- Ge substituting for Ga, with H added, near the a-HfO2/a-InGaZnO4 interface, 2.9 Å into the a-InGaZnO4 from interface 1: DFT-HSE06 (remark: one site in one model; shallow levels aren't counted) charge state stable throughout the band gap of amorphous InGaZnO4 2 e